First-principles data

| compound | symmetry | system | method | remark | result |
|---|---|---|---|---|---|
| hydroxylated monoclinic ZrO2(-111), with 4.5 bridging OH per nm² | - | N atom (in C6H4N3; bonded to N and C; accepting an H bond from O) of reacted benzotriazole (split into C6H4N3 (on Zr) and H (on O)), coverage 0.75 per nm² | HSE06 ΔSCF on r²SCAN+rVV10 geometries | its lab check passed, but had no case like this; other products may be lower | nitrogen 1s ionisation energy referred to the adsorbate-free surface's vacuum level after calibration against a single measured line 404.17 eV |
| wurtzite zinc monoxide | - | C_O, charge 0, spin 1, about C1 symmetry, nucleus: Zn with 3 O at 1.95 to 1.99 Å and 1 C at 2.04 Å, 2.04 Å from the atom with the most spin | hybrid DFT (HSE06) | the isotropic part lacks core polarization | isotropic hyperfine coupling constant of ⁶⁷Zn 30.7 MHz; axial hyperfine parameter b(⁶⁷Zn) (where A∥ = a + 2b) 5.86 MHz |
| A-type lanthanum(III) oxide | - | Al_La, charge -1, spin 1/2, about Cs symmetry, nucleus: La with 7 O at 2.41 to 2.94 Å, with the most spin, mean of 2 alike | r²SCAN on HSE06 geometries | hardly checked against measurements for such a metal; the cell is far too small for this state; the orbital term is left out, and may be large; the isotropic part lacks core polarization | ¹³⁹La isotropic hyperfine coupling constant 25.4 MHz; anisotropic HF constant b of ¹³⁹La (defined by A∥ = a + 2b) 8.52 MHz |
| aqueous conversion of [Ta(HCO3)(OH)4(H2O)] (distorted octahedral, singlet, ligand bound by 1 O, protonated at O) to [Ta(CO3)(OH)3(H2O)2] (pentagonal bipyramidal, singlet, ligand bound by 2 O) | - | balanced by liquid water; ligand, in any protonation state: carbonate | r²SCAN-D4/SMD//B3LYP-D4 with no outer waters | not checked against measurements | ΔG° at 25 °C 4.1 kJ mol⁻¹ |
| bare RuAl(110) | - | Mo atom (bonded to O and 4 Cl, and to Al and Ru of the surface) of intact adsorbed MoOCl4, coverage 1.00 per nm² | PBEsol ΔSCF on r²SCAN+rVV10 geometries | its lab check passed, but had no case like this; its calibration, in a metal, may not carry over; at best metastable, as a reacted form is lower; less sure for a transition metal in a compound | EB(Mo 3d5/2) (EF = 0, calibrated to one experimental line) 228.53 eV |
| ZrO2 (Pca2₁) doped with Ce at 6.25% of the cation sublattice | - | Zr30Ce2O64 SQS (one configuration), (001) film, in-plane strain -3% biaxial, single domain, long axis labelled 1, polarization axis labelled 3 with its sense taken from the fluorite parent | DFT (LDA) | not checked against measurements; functionals disagree widely | piezoelectric strain coefficient d33,f of a clamped thin film, normal to the film plane -2.34 pm/V |
| Mo(110)-(2×1) with 0.5 ML of O in threefold hollow sites | - | surface Mo atom (bonded to O and 10 Mo, and to O of the adsorbate; 1.1 Å below the adsorbate-free surface's top heavy atom; one of 2 alike) beside intact adsorbed MoO2Cl2, 0.89 nm⁻² coverage | r²SCAN ΔSCF on r²SCAN+rVV10 geometries | its lab check passed, but had no case like this; partly dissociated, with a bond stretched by over 18% | EB(Mo 3d5/2) (EF = 0, calibrated to one experimental line) 228.20 eV; Mo 3d5/2 binding energy shift relative to the substrate peak 0.30 eV; initial-state contribution to the Mo 3d5/2 core-level shift relative to the substrate peak 0.45 eV; screening component of the substrate-referenced molybdenum 3d5/2 binding-energy shift -0.15 eV |
| rock-salt silver monofluoride | Fm-3m | geometry optimized at the r²SCAN level | r²SCAN + spin-orbit coupling + Boltzmann transport with a constant relaxation time | the same calculation in r2SCAN missed its lab check on Hall coefficients for a constant mean free path; its Fermi surface is small, so slight doping could change this greatly; it has a gap, or nearly one, in some functional, so may be no metal; the lattice has imaginary phonons at 295 K in one or more functionals | ordinary low-field Hall coefficient RH at 295 K (negative for electrons) -531 ×10⁻¹⁰ m³/C |
| NiSi2 | - | A step (close-packed, with a square microfacet) on the (111) surface, fluorite structure, unreconstructed, terrace ending in a whole Si-Ni-Si layer, one layer high, from the vicinal (112) surface with terraces 8.8 Å wide, lowest-energy edge termination in PBEsol at midway chemical potentials, whose least coordinated atom is Si with 5 neighbours, stoichiometric | r²SCAN+rVV10 on rescaled PBEsol geometries | this method missed its lab check | step formation energy E_step per unit cell along the step 787 meV; step energy per unit length 207.1 meV/Å |
| freestanding (100)-oriented antipolar Pbca HfO2 thin film with a thickness of 2 cation layers | - | clean slab, indexed to a 10.0 × 5.2 × 5.0 Å bulk cell | r²SCAN+rVV10 | not checked against measurements; the k-mesh can miss a band edge | ionisation energy I (mean of top and bottom faces) 7.52 eV; χ (mean of both faces) 3.12 eV; calculated band gap Eg (counting any surface states) 4.39 eV |
| the reaction Ti(N(CH3)2)Cl* → Ti(N(CH3)2)* + Cl* on Si-terminated C54-TiSi2(111) | - | - | RPBE//rev-vdW-DF2 | this method puts whole depositions too far uphill | surface reaction energy ΔE, each adsorbate in its own cell 0.49 eV |
| GaSb | F-43m | 90° Shockley partial, Burgers vector 1/6⟨112⟩, line along ⟨110⟩, glide plane (111), core structure: glide set, with the single-period reconstruction, dipole array with cores 21 Å apart | DFT (r2SCAN) | not checked against measurements; the cell has little or no gap, so it may not be converged | θ_min at the Sb core 87 degrees; maximum bond angle at the Sb core 144 degrees |